{"compound": "NbVW", "space_group": "P3m1", "method": "HSE", "theoretical band-gap energy [eV]": 0.0}
{"compound": "TiNbGaC", "space_group": "P-3m1", "method": "GGA-PBEsol", "compression modulus [GPa]": 168}
{"compound": "RbKNa2Se2", "space_group": "P4mm", "method": "PBEsol+D3(BJ)-ATM", "static k value": 8}
{"compound": "MgTi2O5 (magnesium dititanate)", "space_group": "Cmcm", "system": "on the lattice of MgHf2O5", "observed": "unstrained MgTi2O5 (Cmcm): refractive index 2.11 (at 589 nm, least principal value)", "method": "HSE06+BSE", "exciton binding energy (lowest direct state) [eV]": 0.792, "lowest bright exciton energy [eV]": 3.522, "refractive index at λ = 589 nm from the Bethe–Salpeter equation": 2.305}
{"compound": "ScZnAlO4", "space_group": "R3m", "system": "+2.4% uniaxial strain along [0001], other dimensions held", "method": "r²SCAN", "average nearest-neighbor distance ⟨d_NN⟩ [Å]": 1.950, "distance from oxygen to the closest atom in its first coordination shell [Å]": 1.860, "d_max from O to its first coordination shell [Å]": 2.147}
{"compound": "GaIn4As3P2", "space_group": "R3m", "system": "at 1 GPa", "method": "r²SCAN", "frequency of the lowest Γ-point optical mode (negative values denote imaginary frequencies) [1/cm]": 34.57}
{"compound": "GeSi5C5Sn", "space_group": "P3m1", "system": "-0.8% biaxial strain in the (0001) plane", "method": "GGA-PBEsol", "remark": "without LO-TO splitting", "highest optical phonon frequency at Γ [1/cm]": 873}
{"compound": "MgGa2GeN4", "space_group": "I-42m", "system": "-1.5% uniaxial strain along [001]", "method": "HSE", "cell parameter a [Å]": 4.598, "lattice parameter c [Å]": 8.676, "density ρ [g/cm3]": 5.295, "average nearest-neighbor distance ⟨d_NN⟩ [Å]": 1.908, "distance from magnesium to the closest atom in its first coordination shell [Å]": 2.060, "d_max from Mg to its first coordination shell [Å]": 2.060}